DFT results

* Mg₄Co₂TiO₈ (#139), (110) facet: DFT-r2SCAN surface energy σ 1.0 J/m2
* MgGa2Se4 (R-3m), (0001) surface: r²SCAN+rVV10 surface energy σ 0.1 J/m2
* Ba₄GeTe₂ (#122), (112) facet: r²SCAN+rVV10 (remark: may be polar) surface energy σ 0.6 J/m2
* TlBaBiTeO6 (F-43m), (111) surface: r²SCAN+rVV10 (remark: perhaps lowered by a distortion) surface energy σ 0.8 J/m2
* Tl₂WO₄ (#70), (131) facet: r²SCAN+rVV10 surface energy σ 0.3 J/m2
* TiTa3S6 (P6322), (0001) surface: r²SCAN+rVV10 surface energy σ 1.1 J/m2
* HfTa3Ni2 (Fmm2), (011) surface, no spin: DFT-r2SCAN surface energy σ 2.8 J/m2
* K₂ReO₃ (#71), (001) facet: DFT-PBEsol surface energy σ 0.2 J/m2
* CsCuHfSe₃ (#63), (011) facet: DFT-r2SCAN surface energy σ 0.4 J/m2
* ferroelectric LiTaO₃, (01-12) facet: DFT-r2SCAN surface energy σ 1.1 J/m2
* Cu₃BSe₃ (#62), (100) facet: r²SCAN+rVV10 surface energy σ 0.5 J/m2
* AcNiC2 (Amm2), (111) surface, no spin: DFT-r2SCAN surface energy σ 1.0 J/m2
* TiTa₂ZnC₂ (#194), (0001) facet: DFT-r2SCAN surface energy σ 1.9 J/m2
* Rb₄Ag₂H₃I₄F₅ (#1), (110) facet: r²SCAN+rVV10 surface energy σ 0.2 J/m2
* Ca₄Sc₇ZrO₁₆ (#26), (001) facet: DFT-r2SCAN surface energy σ 1.3 J/m2
* GaHf6N3 (P21/m), (20-1) surface: DFT-r2SCAN surface energy σ 1.6 J/m2
* LaOs₄B₄ (#86), (310) facet: DFT-r2SCAN surface energy σ 2.4 J/m2
* Mg₂₃Sb₂Se₁₅S₈ (#1), (001) facet: DFT-r2SCAN surface energy σ 0.5 J/m2
* YPt₄Cu₆Au₂ (#71), (101) facet: DFT-r2SCAN surface energy σ 1.5 J/m2
* BiScS3 (R3c), (11-26) surface: DFT-r2SCAN surface energy σ 0.6 J/m2
* LiCuAl (#156), (01-11) facet: DFT-r2SCAN surface energy σ 1.1 J/m2
* TlLuO₂ (#166), (10-17) facet: DFT-r2SCAN (remark: perhaps lowered by a distortion) surface energy σ 0.4 J/m2
* CuZn2CoS4 (I-42m), (111) surface: DFT-r2SCAN surface energy σ 0.7 J/m2
* AlV₃O₉ (#15), (10-1) facet: DFT-r2SCAN surface energy σ 0.6 J/m2
* ordered BSe₀.₄S₀.₆ (#166), (0001) facet: r²SCAN+rVV10 surface energy σ 0.1 J/m2
* BiRhTeO₆ (#163), (11-24) facet: DFT-r2SCAN surface energy σ 1.1 J/m2
* HfZn (#166), (10-11) facet: DFT-r2SCAN surface energy σ 1.9 J/m2
* NaLiHgZnGa₂S₆ (#5), (021) facet: DFT-r2SCAN surface energy σ 0.5 J/m2
* TaFeIr₂Al₂ (#164), (01-11) facet: DFT-r2SCAN surface energy σ 2.2 J/m2
* MgGeP2 (I-42d), (116) surface: DFT-r2SCAN (remark: may be polar) surface energy σ 0.9 J/m2
* Sr₂HfTaO₆ (#14), (001) facet: DFT-r2SCAN surface energy σ 1.3 J/m2
* Pd₅Cu₂Ga (#55), (041) facet: DFT-r2SCAN surface energy σ 1.5 J/m2